| Formula | System | Functional | Remark | Minority-channel Ti d-level centroid in the conduction band, E − E_VBM [eV] | Lower band edge of the minority-spin Ti d states inside the conduction band, above E_V [eV] | Upper edge of the minority-spin titanium d level in the conduction band above the valence-band maximum [eV] | Electron occupancy of the spin-down (minority) Ti d level in the conduction band [%] | Share on Ti of the minority-spin Ti d level in the conduction band [%] |
|---|---|---|---|---|---|---|---|---|
| Zn2SnO4 (P4122) doped to 1.5×10²¹ cm⁻³ with Ti on the Zn sublattice (6.25% of sites) | dopants: neutral and periodic, site neighbors: 6 O, lattice: undoped r2SCAN, site symmetry: 2, SOC: off | TASK on r2SCAN geometries | not checked against measurements | 6.21 | 5.29 | 8.32 | 0.0 | 52 |